{"formula": "model SiOCH: methylated a-SiO₂, 2.8 Si-CH₃ nm⁻², 1.4 OH nm⁻²", "case": "reaction C-H* + RuO4 → C-(RuO4·H)* at a full inhibitor layer of pivalic acid (bound by tBuCOOH + OH* → C5H9O2* + H2O; 0.7 per nm²), surface cell area 1.45 nm²", "xc": "HSE06-D3(BJ)//r2SCAN+rVV10", "remark": "not checked against measurements; one patch of a glass that a learned potential made; the slab may have a lower form", "transition-state energy referenced to the reactants at infinite separation [eV]": 0.77, "E_a from the adsorbed state [eV]": 1.45, "inhibitor-induced shift in transition-state energy (inhibited minus uninhibited surface, each at its best site) [eV]": 0.18, "reaction energy with the products still adsorbed, referenced to the separated reactants [eV]": -1.68}
{"formula": "clean (0001) facet of Ru", "case": "reaction Ru(chd)(CO)3 → Ru(chd)(CO)2* + CO* (Ru(chd)(CO)3 = tricarbonyl(1,3-cyclohexadiene)ruthenium) at a full inhibitor layer of bis(dimethylamino)dimethylsilane (bound by SiMe2(NMe2)2 → SiC6H17N2* + ½ H2; 1.9 per nm²), less one molecule per cell,, surface cell area 1.57 nm²", "xc": "optB88-vdW//r2SCAN+rVV10", "remark": "not checked against measurements; an unconfirmed saddle", "transition-state energy referenced to the reactants at infinite separation [eV]": -3.02, "E_a from the adsorbed state [eV]": 0.01, "inhibitor-induced shift in transition-state energy (inhibited minus uninhibited surface, each at its best site) [eV]": 0.20}
{"formula": "bare W(110)", "case": "reaction AlMe3 → C3H8Al* + H* (by C-H scission; AlMe3 = trimethylaluminium) at a full inhibitor layer of bis(dimethylamino)dimethylsilane (bound by SiMe2(NMe2)2 → SiC4H12N* + C2H6N*; 1.3 per nm²), 1.48 nm² cell", "xc": "r2SCAN+rVV10", "remark": "not checked against measurements; a higher saddle may lie on the way; from a constrained structure, not a true saddle; the top may be a constrained point on the way into the layer", "transition-state energy referenced to the reactants at infinite separation [eV]": 0.09, "inhibitor-induced shift in transition-state energy (inhibited minus uninhibited surface, each at its best site) [eV]": 1.91}
{"formula": "amorphous Al₂O₃ with 7.2 OH/nm²", "case": "reaction [C6H4N3]* + Mo(CO)6 → [C6H4N3]Mo(CO)5* + CO at a full inhibitor layer of benzotriazole (bound by benzotriazole + OH* → C6H4N3* + H2O; 3.6 per nm²), surface cell area 1.11 nm²", "xc": "r2SCAN+rVV10", "remark": "not checked against measurements; one patch of a glass that a learned potential made; the slab has a lower form", "transition-state energy referenced to the reactants at infinite separation [eV]": 1.13, "E_a from the adsorbed state [eV]": 1.73, "reaction energy with the products still adsorbed, referenced to the separated reactants [eV]": 0.24, "overall reaction energy, separated reactants to separated products [eV]": 0.43}
{"formula": "(0001) surface of β-Si₃N₄ with 6.0 OH and 6.0 NH groups per square nanometre", "case": "reaction O-[C4H12NSi]* + MoO2Cl2 → O-MoOCl2(O[C4H12NSi])* at a full inhibitor layer of bis(dimethylamino)dimethylsilane (bound by SiMe2(NMe2)2 + H* → SiC4H12N* + C2H7N; 2.0 per nm²), surface cell area 1.50 nm²", "xc": "rev-vdW-DF2//r2SCAN+rVV10", "remark": "not checked against measurements; from a constrained structure, not a true saddle; the slab has a lower form", "transition-state energy referenced to the reactants at infinite separation [eV]": 1.86, "E_a from the adsorbed state [eV]": 2.39}
{"formula": "amorphous HfO₂ with 6.7 OH/nm²", "case": "reaction O-H* + MoO2Cl2 → O-MoO2Cl* + HCl at a full inhibitor layer of 3-hexyne (bound by hexyne + H* → C6H11*; 2.5 per nm²), surface cell area 1.19 nm²", "xc": "rev-vdW-DF2//r2SCAN+rVV10", "remark": "not checked against measurements; an unconfirmed saddle; one patch of a glass that a learned potential made", "transition-state energy referenced to the reactants at infinite separation [eV]": 0.44, "E_a from the adsorbed state [eV]": 0.75, "inhibitor-induced shift in transition-state energy (inhibited minus uninhibited surface, each at its best site) [eV]": 1.24}